{"compound": "amorphous 1:4:1 indium-gallium-zinc oxide", "system": "O atom (bonded to 1 In, 2 Ga and 1 Zn; 2.82 Å from the defect) at interstitial H (charge -1; as H on metal; nearest metals Ga at 1.6 Å, Ga at 2.1 Å, In at 3.1 Å, Ga at 3.3 Å and Ga at 3.4 Å)", "method": "r²SCAN", "remark": "not checked against measurements; a learned potential made the glass; usually not the lowest form at this charge; includes a lasting rearrangement of the glass; without the cell's charged background, about 0.2 eV higher per unit of positive charge; with the core hole its sign may differ", "O 1s XPS binding energy shift (initial-state approximation) referenced to the mean of all O sites in the defect-free film [eV]": 0.27, "initial-state contribution to the O 1s binding energy shift, referenced to the same atom with no defect present [eV]": 0.16}
{"compound": "InAlP2:Te (space group P-4m2) with Te substituting 3.12% of P, [Te_P] = 6.8×10²⁰ cm⁻³", "system": "chemically ordered alloy, periodic neutral impurities, r2SCAN lattice of the undoped host, spin-orbit coupling neglected", "method": "LAK on r2SCAN geometries", "remark": "not checked against measurements", "energy shift on doping of the lowest component of the split conduction band minimum [eV]": -0.169, "unfolding weight of the lowest-energy CBM sublevel [%]": 44, "shift of the second-lowest split CBM level upon doping [eV]": 0.025, "unfolded spectral weight of the second-lowest component of the split conduction band minimum [%]": 50}
{"compound": "SiH3CH3* dissociation into SiH2CH3* and H* on the Si-terminated (112) surface of tetragonal WSi2 with 6.4 preadsorbed Br atoms per nm²", "system": "surface cell area 1.24 nm²", "method": "rev-vdW-DF2", "remark": "this method missed its lab check on clean surfaces' barriers; the layer has a lower arrangement that the search missed; the surface itself rearranges; it binds differently on the clean surface", "E_TS(covered) − E_TS(clean), both relative to the gas phase [eV]": 0.52}
{"compound": "MgZnO2", "space_group": "Pmc21", "system": "interstitial Pd, an ordered alloy", "method": "r2SCAN with HSE06 band edges", "remark": "a lower state may be missing; less sure for a partly filled d or f shell; the host's gap may be too narrow", "(0/+) donor level above the valence band [eV]": 2.02, "donor ionization energy (0/+) [eV]": 1.85}